## SnPbSi2Ge4 (Fmm2)
GGA-PBEsol results
mean separation ⟨d⟩ between lead and its 4 closest neighbors: 2.649 Å

## PbSi2N4 (Cc)
GGA-PBE results
mean separation ⟨d⟩ between lead and its 4 closest neighbors: 2.101 Å

## Pb3SiGe2Sn2 (Fmm2)
GGA-PBEsol results
mean separation ⟨d⟩ between lead and its 4 closest neighbors: 2.810 Å

## Pb2GeSi3N8 (Pm)
GGA-PBE results
mean separation ⟨d⟩ between lead and its 4 closest neighbors: 2.137 Å

## Hf2PbSi3N8 (Pm)
GGA-PBE results
mean separation ⟨d⟩ between lead and its 4 closest neighbors: 2.158 Å
mean separation ⟨d⟩ between hafnium and its 4 closest neighbors: 2.040 Å

## SnPb3Ge2Si2 (Fmm2)
LDA results
mean separation ⟨d⟩ between lead and its 4 closest neighbors: 2.859 Å

## Sn3PbGe4Si4 (P1)
GGA-PBEsol results
mean separation ⟨d⟩ between lead and its 4 closest neighbors: 2.764 Å

## PbSiGe2 (Cm)
GGA-PBEsol results
mean separation ⟨d⟩ between lead and its 4 closest neighbors: 2.685 Å

## SnPbSi3Ge5 (P1)
r²SCAN results
mean separation ⟨d⟩ between lead and its 4 closest neighbors: 2.698 Å